When PbSnSSe (Pmm2) (+4.5% shear strain between [010] and [100]) is calculated with DFT (PBEsol), the ⟨dNN⟩ is 2.860 Å, the shortest S nearest-neighbour distance is 2.753 Å and the maximum first-shell bond length around sulfur is 3.254 Å.